Computed values

We ran OFR2 on Sc3CoPt2 (No. 123) (-1.5% biaxial strain parallel to (001)) and found that its electronic DOS in a window of about ±0.2 eV centered on the Fermi energy is 0.547 states/eV per atom. We ran mBEEF on GeSb2Se2Te2 (R-3m) (remark: doubtful: the average over energy may be far from the value at the Fermi level itself, and can even change the other way) and found that its electronic DOS in a window of about ±0.2 eV centered on the Fermi energy is 0.456 states/eV per atom. We ran r²SCAN on NaCl-type HgO (rock-salt (B1) input geometry) and found that its electronic DOS in a window of about ±0.2 eV centered on the Fermi energy is 0.375 states/eV per atom and its average Fermi velocity is 3.023 10⁵ m/s. When WNi5Al4 (P4/mmm) (+3% biaxial strain in the (001) plane) is calculated with PBEsol, the electronic DOS in a window of about ±0.2 eV centered on the Fermi energy is 0.618 states/eV per atom and the half-trace of the in-plane stress tensor (compression negative) is 5.089 GPa. We ran LDA on Sc2NbB6 (No. 191) (sheared by +5.4% between the [11-20] and [1-100] axes) and found that its electronic DOS in a window of about ±0.2 eV centered on the Fermi energy is 0.191 states/eV per atom. We ran r2SCAN+SOC on BaAgZn2 (No. 166) and found that its electronic DOS in a window of about ±0.2 eV centered on the Fermi energy is 0.628 states/eV per atom and its average Fermi velocity is 5.321 10⁵ m/s. We ran LDA on In2AgSb (No. 123) and found that its electronic DOS in a window of about ±0.2 eV centered on the Fermi energy is 0.452 states/eV per atom and its average Fermi velocity is 9.421 10⁵ m/s. We ran BEEF-vdW on VSnS4 (I-4) and found that its electronic DOS in a window of about ±0.2 eV centered on the Fermi energy is 0.423 states/eV per atom.